Simulation summary

With HSE, we obtain for H in an interstitial position adjacent to an Al monovacancy in alpha-Al2O3 (charge -1, spin 1/2, about C1 symmetry, nucleus: Al with 6 O at 1.85 to 1.97 Å, 3.99 Å from the atom with the most spin) (remark: the isotropic part lacks core polarization) an isotropic ²⁷Al hyperfine coupling a of 4.13 MHz and an axial ²⁷Al hyperfine coupling b (A∥ = a + 2b) of 1.93 MHz.

With PBEsol on HSE06 geometries, we obtain for O on N's site next to a vacancy of Al in wurtzite AlN (P63mc) (charge +1, spin 3/2, about Cs symmetry, nucleus: Al with 4 N at 1.87 to 1.89 Å, 1.89 Å from the atom with the most spin, mean of 2 alike) (remark: a state with opposed spins is lower; the ground state is unsure; the isotropic part lacks core polarization) an isotropic ²⁷Al hyperfine coupling a of -8.18 MHz and an axial ²⁷Al hyperfine coupling b (A∥ = a + 2b) of 0.26 MHz.